According to r²SCAN, ordered ZrPtSi0.5Ge0.5 (space group Pmn21, no. 31) has an alloy formation enthalpy from the Pnma parent compounds ZrPtSi and ZrPtGe of -1.432 meV per atom.